PtNiCuAl₃ (space group No. 156), substitutional Cd on the Cu site (Cd_{Cu}), sublattice concentration 1/6 | DFT-r2SCAN | substitutional energy 1.77 eV
SiSe2 (space group P21/c) | HISS | calculated widest DOS gap near the Fermi level EF 3.657 eV | calculated HOMO-LUMO gap 3.657 eV; vs experiment: SiSe2 (phase not stated): band gap 2.4 eV
CoNiCu₅ (space group No. 15) | DFT-HSE06 | DOS near EF (about ±0.4 eV) 0.252 states/eV per atom | spin polarization P close to the Fermi level -16.11 % | highest spin moment of any atom 1.952 μB
TiBi2, (101) film, about 9 Å thick, with Sb for the outermost Bi | DFT-PBEsol | DOS near EF (about ±0.2 eV) 0.767 states/eV per atom
MgIn₂Ga₂(100) (space group No. 127), film 10.8 angstroms in thickness | DFT-PBEsol | DOS near EF (about ±0.2 eV) 0.408 states/eV per atom
YHBrI (space group No. 164), 2D form, 1 ML | HSE06+D3 | cleavage energy 0.17 J m⁻²
Ba₂CuO₂F₂ (space group No. 139), neutral Ba-site vacancy (V_{Ba}), 35-site supercell | HSE03 | DOS near EF (about ±0.4 eV) 0.118 states/eV per atom
ZnGaNO(010) (space group No. 26), film 5.6 angstroms in thickness | HLE17 | IP 6.79 eV
Ag2In3Sn2 (space group C2/m), (100) surface, 8.3 Å film | DFT-r2SCAN (remark: doubtful) | DOS near EF (about ±0.2 eV) 0.363 states/eV per atom
TiVO₄(110) (space group No. 20), film 9.2 angstroms in thickness | WC (remark: doubtful: it includes the strain energy of another functional's geometry) | surface energy σ 0.85 J m⁻²
CeAgPb(101̄0) (space group No. 186), film 8.4 angstroms in thickness | DFT (LDA) | magnetic moment 0.27 μB/atom
Fe₆PdNi₅(010) (space group No. 65), film 5.3 angstroms in thickness | PBEsol+DMFT | max. long-lived d moment (PM state) 2.722 μB | largest instantaneous d-electron local moment 2.867 μB